{"formula": "cubic SrTiO3", "sg": "Pm-3m", "case": "Ir on Sr's site", "xc": "G₀W₀@r2SCAN + r2SCAN relaxation energies", "remark": "spin-orbit coupling matters here, and is left out; less sure for a partly filled d or f shell; the host's gap is unsure; not converged with the cell's size; not checked against measurements", "transition level above valence band (+1/-1) [eV]": 2.56}
{"formula": "elemental silicon", "case": "Sb–Au defect pair (Sb_Si–Au_Si), minimum-energy configuration at every charge state", "xc": "DFT-r2SCAN", "remark": "the spin is unsure", "transition level above valence band (0/-1) [eV]": 0.58, "pressure coefficient of the transition level's height above the valence band (0/-1) [meV/GPa]": 4, "pressure coefficient of the transition level's depth below the conduction band (0/-1) [meV/GPa]": -21}
{"formula": "zinc-blende InP", "sg": "F-43m", "case": "Tc on In's site, in its lowest form at each charge", "xc": "DFT-r2SCAN", "transition level above valence band (+1/0) [eV]": 0.25, "pressure coefficient of the transition level's height above the valence band (+1/0) [meV/GPa]": -19, "pressure coefficient of the transition level's depth below the conduction band (+1/0) [meV/GPa]": 105}
{"formula": "orthorhombic yttrium(III) fluoride", "sg": "Pnma, No. 62", "case": "interstitial P", "xc": "r2SCAN with HSE06 band edges", "remark": "a lower state may be missing; the carriers may be the host's own; a charge may not be stable; the host's gap may be too narrow", "transition level above valence band (-3/-4) [eV]": 9.71, "transition level below conduction band (-3/-4) [eV]": 0.55}
{"formula": "rutile titanium(IV) oxide", "case": "substitutional Sr on the Ti site", "xc": "DD-RSH-CAM", "transition level above valence band (0/-2) [eV]": 1.34, "transition level below conduction band (0/-2) [eV]": 2.77}
{"formula": "ordered Ga0.75Al0.25P", "sg": "P-43m, No. 215", "case": "substitutional Si on the P site, alloy with ordered site occupancies", "xc": "DD-RSH-CAM", "remark": "not converged with the cell's size; this method missed its lab check", "transition level above valence band (0/-1) [eV]": 0.34, "transition level below conduction band (0/-1) [eV]": 2.04}
{"formula": "sapphire (aluminium oxide)", "case": "Zr–Si defect pair (Zr_Al–Si_Al), minimum-energy configuration at every charge state", "xc": "DFT-r2SCAN", "remark": "not checked against measurements", "transition level above valence band (0/-2) [eV]": 6.58, "pressure coefficient of the transition level's height above the valence band (0/-2) [meV/GPa]": 30, "pressure coefficient of the transition level's depth below the conduction band (0/-2) [meV/GPa]": 19}
{"formula": "alpha-aluminum trifluoride", "sg": "R-3c, No. 167", "case": "substitutional Se on the F site", "xc": "r2SCAN with HSE06 band edges", "remark": "an unsure finite-size correction; the host's gap may be too narrow; this method missed its lab check", "transition level above valence band (+3/+1) [eV]": 3.10, "transition level below conduction band (+3/+1) [eV]": 7.42}